First-principles data

[AM05] cubic Al4 Ca1 Cd1 (space group F-43m, no. 216): N(E) within ~0.2 eV of E_F = 0.493 states/eV per atom
[DFT (r2SCAN)] orthorhombic Hf3 In1 Ti1 (space group Imm2, no. 44), uniaxial strain ∥ [100]: +1%: N(E) within ~0.2 eV of E_F = 0.937 states/eV per atom, strain energy E_s = 0.400 meV per atom, uniaxial stress σ (positive in tension) = 0.630 GPa